Calculated properties

| crystal | symmetry | functional | remark | formation energy from the elements [eV per atom] |
|---|---|---|---|---|
| Cs2TlInI4 | P2/m, #10 | GGA-PBEsol | - | -1.16 |
| Ti4ZnInO2 | P-6m2, #187 | r²SCAN | - | -1.43 |
| PbCl2F | I4/mmm, #139 | vdW-DF | - | -1.34 |
| Pb3GeO6 | R-3, #148 | TPSS | doubtful: it includes the strain energy of another functional's geometry | -1.17 |